{"compound": "amorphous Si₃N₄ film surface with NH₂ and NH site densities of 4.3 and 4.3 nm⁻², respectively", "system": "reaction N-[C2H6ClSi]* + Ru(EtCp)2 → N-Ru(EtCp)* + [C2H6ClSi]EtCp (Ru(EtCp)2 = bis(ethylcyclopentadienyl)ruthenium) at a full inhibitor layer of dichlorodimethylsilane (bound by SiMe2Cl2 + H* → SiC2H6Cl* + HCl; 2.6 per nm²), less one molecule per cell,, 1.16 nm² periodic slab, gas held at 10 Pa", "method": "transition-state theory on optB88-vdW//r2SCAN+rVV10", "remark": "not checked against measurements; from a constrained structure, not a true saddle; its edge-sharing tetrahedra may be unusually reactive; one patch of a glass that a learned potential made; the final products' energy is unknown; the slab has a lower form; with estimated vibrations", "log10 of the net rate per site in s⁻¹, ignoring competing reactions (150 °C)": -58.6, "log10 of the net rate per site in s⁻¹, ignoring competing reactions (250 °C)": -47.7, "log10 of the net rate per site in s⁻¹, ignoring competing reactions (350 °C)": -40.3}
{"compound": "methylated amorphous SiO2 (a model of SiOCH), with 2.8 Si-CH3 and 1.4 OH per nm²", "system": "reaction OH* + FC6H4NH2 → C6H5FN* + H2O, 1.45 nm² cell, gas at 10 Pa", "method": "transition-state theory on HSE06-D3(BJ)//r2SCAN+rVV10", "remark": "r2SCAN+rVV10 missed its lab check on sticking probabilities; one patch of a glass that a learned potential made; the slab may have a lower form; with estimated vibrations", "log10 of the net rate per site in s⁻¹, ignoring competing reactions (150 °C)": -11.6, "log10 of the net rate per site in s⁻¹, ignoring competing reactions (250 °C)": -9.7, "log10 of the net rate per site in s⁻¹, ignoring competing reactions (350 °C)": -8.4, "log10 of the net rate per site in s⁻¹, ignoring competing reactions (450 °C)": -7.4}
{"compound": "amorphous HfO₂ surface with an OH density of 6.7 nm⁻²", "system": "reaction CF3COOH → O2CCF3* + H*, 1.19 nm² periodic slab, gas held at 10 Pa", "method": "transition-state theory on rev-vdW-DF2//r2SCAN+rVV10", "remark": "this method missed its lab check on sticking probabilities; no saddle was found; one patch of a glass that a learned potential made; other bonds change too; the product can fall back, so it assumes a further step that takes 1 s", "log10 of the net rate per site in s⁻¹, ignoring competing reactions (150 °C)": 3.7, "log10 of the net rate per site in s⁻¹, ignoring competing reactions (250 °C)": 0.4, "log10 of the net rate per site in s⁻¹, ignoring competing reactions (350 °C)": -1.9, "log10 of the net rate per site in s⁻¹, ignoring competing reactions (450 °C)": -3.6}